First-principles data

| Crystal | Symmetry | System | Functional | Result |
|---|---|---|---|---|
| Al2GaN3 | Imm2 | - | DFT (r2SCAN) | wavenumber of the lowest-lying optical phonon at the Brillouin zone centre (negative if imaginary) 217.6 cm^-1; isotropic average of the lattice thermal conductivity tensor at 300 K 116.7 W/m·K; mean κ_lat of the monoisotopic crystal at T = 300 K 122.6 W/m·K |
| WCs2O2S2 | C2/c | -2.25% biaxial strain in the (001) plane, other dimensions held | DFT (r2SCAN) | wavenumber of the lowest-lying optical phonon at the Brillouin zone centre (negative if imaginary) 24.36 cm^-1; mean high-frequency relative permittivity 3.209; long-wavelength refractive index n_∞ averaged over polarisation directions 1.791 |